Fe<sub>2</sub>CoPt<sub>2</sub>Ni [P4mm], (1 1 0) surface, 5.6 Å film / DFT-PBEsol / surface energy: 2.52 J/m2
HfPt2Si2 [I4/mmm], (100) surface, 7.9 Å film / DFT-r2SCAN / surface energy: 1.43 J/m2
Rb<sub>3</sub>AuI<sub>2</sub> [I4/mmm], (1 0 0) surface, 5.1 Å film / SOGGA (remark: doubtful: it includes the strain energy of another functional's geometry) / surface energy: 0.15 J/m2
SrMg<sub>2</sub>Rh [R3m], (11-20) surface, 11.5 Å film / DFT-PBEsol / surface energy: 0.81 J/m2
VB<sub>3</sub> [R-3m], (11-20) surface, 7.3 Å film / DFT-PBEsol / surface energy: 3.54 J/m2
Ga<sub>3</sub>Bi [P6<sub>3</sub>/mmc], (10-10) surface, 5.7 Å film / PET-OMAD-S (machine-learned potential) / surface energy: 0.34 J/m2
Pt<sub>7</sub>Ni<sub>2</sub> [P-31m], (11-20) surface, 4.7 Å film / DFT-PBEsol / surface energy: 2.12 J/m2
AgSn [I4/m], (1 0 0) surface, 10.6 Å film / DFT (LDA) (remark: doubtful: it includes the strain energy of another functional's geometry) / surface energy: 0.85 J/m2
SrIrBN [P4/nmm], (1 0 0) surface, 5.6 Å film / DFT-r2SCAN / surface energy: 1.63 J/m2
Sc<sub>3</sub>Pd<sub>2</sub>Ni [P-3m1], (10-10) surface, 3.9 Å film / DFT-r2SCAN / surface energy: 1.48 J/m2
NbPt<sub>2</sub> [Immm], (1 1 0) surface, 6.8 Å film / r²SCAN+SOC (remark: doubtful: it includes the strain energy of another functional's geometry) / surface energy: 1.92 J/m2
Au<sub>2</sub>Ag<sub>3</sub>In<sub>2</sub> [C2/m], (0 0 1) surface, 13.1 Å film / WC (remark: doubtful: it includes the strain energy of another functional's geometry) / surface energy: 0.87 J/m2
MoPt<sub>3</sub>Pd<sub>3</sub> [P6<sub>3</sub>/m], (0001) surface, 11.2 Å film / vdW-DF-cx (remark: doubtful: it includes the strain energy of another functional's geometry) / surface energy: 2.20 J/m2
Ca<sub>2</sub>HfO<sub>4</sub> [Pbam], (1 0 0) surface, 5.7 Å film / PET-OMat-S (machine-learned potential) / surface energy: 1.38 J/m2
Nb<sub>3</sub>IrPt<sub>2</sub> [P4/mmm], (1 1 0) surface, 4.0 Å film / PET-OMAD-S (machine-learned potential) / surface energy: 2.59 J/m2
Fe<sub>5</sub>Sn [P-3m1], (10-10) surface, 14.2 Å film / DFT-HSE06 (remark: doubtful: it includes the strain energy of another functional's geometry) / surface energy: 1.90 J/m2